compound & space group & functional & result \\
\hline
Ce$_{3}$NiPt$_{2}$In$_{3}$ & No. 189 & r²SCAN & site moments (Ce) 0.86 μB \\
MgZnGa2 & Cmcm & r²SCAN & reflectance (450 nm) 79 %; reflectance (550 nm) 76 %; reflectance (633 nm) 73 %; reflectance (650 nm) 72 % \\
PrNiO$_{3}$ perovskite & No. 62 & r2SCAN+U & reflectance (450 nm) 12 %; reflectance (550 nm) 15 %; reflectance (633 nm) 21 %; reflectance (650 nm) 23 % \\
C$_{8}$H$_{20}$Br$_{2}$CoO$_{6}$ & No. 2 & r2SCAN+rVV10 & field gradient Vzz (Co) 10.2 ×10²¹ V/m²; field gradient's asymmetry (Co) 0.28; quadrupole coupling size (Co) 103 MHz; highest NQR line (Co) 22.0 MHz; field gradient Vzz (Br) 12.8 ×10²¹ V/m²; field gradient's asymmetry (Br) 0.55 \\